Computed values

crystal, space group, case, expt., method, remark, result
TiB, Pnma, "(001) surface, 6.7 Å film", -, DFT (PBE), -, work function 3.63 eV
YNbO4, "P2/c, #13", -, "YNbO4 (β-fergusonite, C2/c): density = 5.57 g/cm³ (calculated from cell)", DFT (PBE), -, lattice constant a 5.134 Å; lattice constant b 5.485 Å; lattice constant c 5.341 Å; density 5.456 g/cm³; mean distance to the nearest neighbour 1.978 Å; β of the conventional cell 95.88 °
HfSTe, "P3m1, #156", "nanosheet, 1 layer thick", -, PBE+D3(BJ), -, energy of formation -1.14 eV/atom
CuAl4, "Immm, #71", "(001) surface plane, 14.0 Å thick film", -, DFT (PBEsol), -, mean distance to the nearest neighbour 2.701 Å; distance between the film's outermost nuclei 12.39 Å; shortest distance between two atoms 2.654 Å
MgTaNbO6, "P-421m, #113", "(100) surface plane, 4.7 Å thick film", -, DFT (PBEsol), -, mean distance to the nearest neighbour 1.873 Å; distance between the film's outermost nuclei 4.421 Å; shortest distance between two atoms 1.791 Å
HfTiGe2Si2, "F222, #22", "Mn substituting for Ti, 1 in every 6 substituted", -, DFT (PBEsol), -, density of states within about 0.4 eV of the Fermi level 0.349 states/eV per atom; spin polarisation near the Fermi level 2.23 %; net spin moment of the cell 1.065 μB; largest spin moment on one atom 1.627 μB
TiSiN2O, Cc, "neutral Ti vacancy, 40-atom cell", -, DFT (PBEsol), doubtful, computed widest gap near the Fermi level 1.726 eV; computed gap between filled and empty levels 0.225 eV
B35 FeGe, -, "(10-10) surface plane, 10.0 Å thick film", -, DFT (PBE), -, work function 4.40 eV
GaAl5As6, "Pmm2, #25", "neutral As-on-Al antisite defect (site 3 of 3), 24-atom supercell, referenced to the pure elements", -, r²SCAN+D3(BJ), doubtful: it includes the strain energy of another functional's geometry, defect formation energy 2.66 eV
rhombohedral Sb2Se3, -, "neutral Li interstitial defect, 35-atom cell, Se-rich growth conditions", -, SevenNet-l3i5 (machine-learned potential), doubtful: it includes the strain energy of another functional's geometry, defect formation energy -1.21 eV
Mg2ZnO3, "P-3m1, #164", "(10-10) surface plane, 5.2 Å thick film", -, DFT (PBE), -, electron affinity 4.36 eV
Cr2NCl, "P3m1, #156", "(11-20) surface plane, 9.4 Å thick film", -, DFT (PBEsol), doubtful, mean distance to the nearest neighbour 1.919 Å; distance between the film's outermost nuclei 9.927 Å; shortest distance between two atoms 1.706 Å
Al4As3PO16, "I-4, #82", -, -, MACE-MPA-0 (machine-learned potential), -, elastic constant C44 16.01 GPa; highest zone-centre vibration of the computed cell 1098 cm⁻¹; energy of mixing from AlAsO4 and AlPO4 in the I-4 structure 1.017 meV/atom; Poisson's ratio (Hill average) 0.170; longitudinal speed of sound in a polycrystal 4.414 km/s; transverse speed of sound in a polycrystal 2.784 km/s
CuCrO2, "C2/m, #12", "neutral Cr-on-Cu antisite defect, supercell size: 32 atoms", -, DFT (PBEsol), doubtful, largest spin moment on one atom 2.877 μB
zinc-blende BAs, -, "(110) surface plane, 5.1 Å thick film", -, PBE+D3(BJ), doubtful: it includes the strain energy of another functional's geometry, surface energy 1.92 J/m2
AuGaTe2, "P3m1, #156", "(11-20) surface plane, 8.8 Å thick film", -, DFT-LDA, -, computed smallest direct gap 0.923 eV
LaNi2Ge2, "I4/mmm, #139", "(100) surface plane, 8.3 Å thick film", -, DFT (PBEsol), -, surface energy 1.42 J/m2
HfZrO4, "P-4m2, #115", "neutral Zr monovacancy, 48-atom supercell, referenced to the pure elements", -, MACE-MPA-0 (machine-learned potential), -, defect formation energy 15.10 eV
RuC2, "Pmmn, #59", "neutral C monovacancy, supercell size: 24 atoms", -, r2SCAN meta-GGA, -, mean outward shift of the defect site's first shell of neighbours 0.047 Å; largest shift of a host atom 1.105 Å
HfZrTiN3, C2, "O substituting for N (site 2 of 3), 1 in 15", -, vdW-DF-cx, -, density of states within about 0.4 eV of the Fermi level 0.376 states/eV per atom
Ga2O3, -, "film with its surfaces parallel to the (100) planes, approximately 12 Å thick", -, HSE06+D3(BJ), -, electron affinity 4.22 eV
V2CB, -, "film with its surfaces parallel to the (110) planes, ~8 Å slab cut parallel to {100} of the cubic parent structure, with Nb occupying the outermost V sites", -, DFT (PBEsol), -, work function 4.12 eV
Sc2AlN3, "P-3m1, #164", "(10-10) surface plane, 10.8 Å thick film", -, DFT (PBE), -, ionization energy 3.94 eV
Mg3Pb3S5Se, "P3m1, #156", "Bi substituting for Pb (site 3 of 3), 1 in every 12 substituted", -, DFT (PBEsol), -, lattice constant a 3.901 Å; lattice constant c 19.91 Å; mean distance from the doped site to its 6 nearest neighbours 2.903 Å; change in volume per atom -0.324 %